Calculated properties

ordered Mg0.75Cd0.25Se (P-43m, cubic); HSE06+BSE; refractive index at 589 nm with excitons: 2.551
SrF2 (P-62m); HSE06+BSE; refractive index at 589 nm with excitons: 1.613; vs measured: SrF2 (Fm-3m): refractive index = 1.438 (at 538 nm)
CdSnTeO6 (P312); HSE06+BSE; refractive index at 589 nm with excitons: 2.010
CsLiZnSe2 (I-4m2, tetragonal), using the CsLiZnS2 cell parameters; HSE06+BSE; refractive index at 589 nm with excitons: 2.516
LuSH (P-6m2, hexagonal), using the YSH cell parameters; HSE06+BSE; refractive index at 589 nm with excitons: 3.047
Ag3LuBr6 (R3, rhombohedral), using the Na3LuBr6 cell parameters; HSE06+BSE; refractive index at 589 nm with excitons: 2.152
K2NiF4-type Ca2SiO4, +1.6% [110] uniaxial strain; HSE06+BSE; refractive index at 589 nm with excitons: 1.964; vs measured: unstrained Ca2SiO4 (β (larnite), P21/c): refractive index = 1.715 (at 589 nm)
ilmenite-type ZnSiO3 (R-3, rhombohedral), -1.5% [1-100] uniaxial strain; HSE06+BSE; refractive index at 589 nm with excitons: 1.924; vs measured: unstrained ZnSiO3 (amorphous): refractive index = 1.65 (at 589 nm)
LaYO3 (P-3m1, trigonal), under 2.5 GPa pressure; G0W0+BSE; refractive index at 589 nm with excitons: 2.159
SrGa4O7 (C2/c, monoclinic), uniaxial strain ∥ [010]: +1.5%, transverse dimensions constant; HSE06+BSE; refractive index at 589 nm with excitons: 1.837
3C-AlN; HSE06+BSE; refractive index at 589 nm with excitons: 2.263; vs measured: AlN (phase not stated): refractive index = 2.2 (single crystal, approximate, nearly constant over 400-600 nm)
cubic perovskite CsMgCl3 (Pm-3m, cubic), under 1 GPa pressure; HSE06+BSE; refractive index at 589 nm with excitons: 1.863
RbKLi2Se2 (P4mm, tetragonal), biaxial ε∥ = +3%, (110) plane; HSE06+BSE; refractive index at 589 nm with excitons: 2.362
zinc-blende BeS, biaxial ε∥ = -1%, (111) plane; HSE06+BSE; refractive index at 589 nm with excitons: 2.501
ZnHfO3 (R3c, rhombohedral), -0.75% [1-100] uniaxial strain; HSE06+BSE; refractive index at 589 nm with excitons: 2.170